crystal & space group & system & functional & remark & result \\
\hline
Ga₂Al₅P₇ & No. 160 & -2% [112̄0] uniaxial strain & GGA-PBEsol & - & hole eff. mass (directional harmonic avg.) 0.325 m0; E_strained − E_unstrained 3.400 meV/atom; uniaxial tensile stress (negative in compression) -2.648 GPa \\
Li2MoO4 & Fd-3m & - & LDA+U & doubtful & hole eff. mass (directional harmonic avg.) 1.671 m0 \\
In₃GaAl₃N₇ & No. 160 & - & GGA-PBEsol & - & hole eff. mass (directional harmonic avg.) 0.441 m0 \\
ordered Sn₀.₅Ge₀.₅O₂ & No. 65 & +2.4% (100) biaxial strain, out-of-plane dimension fixed & GGA-PBEsol & - & hole eff. mass (directional harmonic avg.) 1.445 m0; E_strained − E_unstrained 19.30 meV/atom; half-trace of the in-plane stress tensor (compression negative) 11.53 GPa \\
Cs₂InBr₅ & No. 123 & same cell size and shape as Cs₂InCl₅ & DFT-LDA & doubtful & hole eff. mass (directional harmonic avg.) 0.763 m0 \\
RuO₄ (ruthenium tetroxide) & No. 15 & at a pressure of 3 GPa & HSE06+D3 & doubtful & hole eff. mass (directional harmonic avg.) 2.176 m0 \\
half-Heusler TiPtGe & No. 216 & +1.5% strain along the [110] axis, no transverse cell relaxation & r2SCAN meta-GGA & - & hole eff. mass (directional harmonic avg.) 0.661 m0; E_strained − E_unstrained 3.264 meV/atom; uniaxial tensile stress (negative in compression) 3.932 GPa \\
Sr₂AuAsO₆ & No. 12 & under biaxial strain of +0.75% in the (010) plane & mBJ & doubtful & hole eff. mass (directional harmonic avg.) 3.374 m0 \\
H₆SeSBr₂ & No. 160 & under biaxial strain of -1% in the (0001) plane & r2SCAN+D3(BJ) & doubtful: it relaxed to a cell whose proportions differ from the given one's by over 8% & hole eff. mass (directional harmonic avg.) 0.773 m0; E_strained − E_unstrained 0.337 meV/atom; half-trace of the in-plane stress tensor (compression negative) -0.343 GPa \\
ordered Cd₀.₇₅Zn₀.₂₅S₀.₅Te₀.₅ & No. 160 & - & r2SCAN+rVV10 & - & hole eff. mass (directional harmonic avg.) 0.285 m0 \\
TlVF₈ & No. 38 & +2% strain along the [001] axis, no transverse cell relaxation & BEEF-vdW & doubtful & hole eff. mass (directional harmonic avg.) 0.989 m0 \\
ZrSO & Pnma & - & r2SCAN+D3(BJ) & - & hole eff. mass (directional harmonic avg.) 0.803 m0; polycrystalline shear modulus in the Voigt-Reuss-Hill approximation 49.47 GPa; isotropic Young's modulus in the Voigt–Reuss–Hill (VRH) scheme 129.8 GPa; Hill-averaged Poisson ratio 0.312 \\
K₂CdSiTe₄ & No. 42 & under biaxial strain of +1.5% in the (010) plane & GGA-PBEsol & - & hole eff. mass (directional harmonic avg.) 0.593 m0; E_strained − E_unstrained 1.937 meV/atom; half-trace of the in-plane stress tensor (compression negative) 0.639 GPa \\
C₄H₆Cl₁₀Si₄ & No. 2 & at a pressure of 8 GPa & r2SCAN+D3(BJ) & doubtful & hole eff. mass (directional harmonic avg.) 1.612 m0 \\
InGa5Al2P2As6 & Fmm2 & - & r2SCAN meta-GGA & - & hole eff. mass (directional harmonic avg.) 0.183 m0 \\
LiSr2AuO4 & P4/mmm & +1% biaxial strain in the (001) plane & mBJ & - & hole eff. mass (directional harmonic avg.) 1.572 m0 \\
Ti₄N₂O₅ & No. 108 & same cell size and shape as Zr₄N₂O₅ & GGA-PBEsol & - & hole eff. mass (directional harmonic avg.) 1.719 m0 \\
Ca4Zn2As2BiSb & Cm & - & r2SCAN meta-GGA & - & hole eff. mass (directional harmonic avg.) 0.337 m0 \\
Y₃Ta₂N₅O₂ & No. 139 & - & r2SCAN meta-GGA & doubtful & hole eff. mass (directional harmonic avg.) 0.880 m0 \\
SrGeN₂O₈ & No. 12 & - & r2SCAN meta-GGA & doubtful & hole eff. mass (directional harmonic avg.) 1.632 m0 \\
ScOI & C2/m & -1% biaxial strain in the (100) plane & rVV10 & - & hole eff. mass (directional harmonic avg.) 0.692 m0; E_strained − E_unstrained 2.139 meV/atom; half-trace of the in-plane stress tensor (compression negative) -1.539 GPa \\
K₃SbO₄ & No. 218 & -4.5% (001) biaxial strain, out-of-plane dimension fixed & SCAN & doubtful & hole eff. mass (directional harmonic avg.) 4.731 m0 \\
C₄H₄I₂ & No. 2 & - & DFT-LDA & doubtful & hole eff. mass (directional harmonic avg.) 2.889 m0 \\
CrBrI2 & Cmcm & - & optPBE-vdW & not the ground state & hole eff. mass (directional harmonic avg.) 3.834 m0; largest atomic spin magnetic moment 2.986 μ_B; energy relative to the Ama2 phase -3.43 meV/atom \\